Calculated properties

According to r2SCAN+rVV10, cubic BiRhTe (space group P2₁3) has a volume per atom of 23.3 Å³/atom.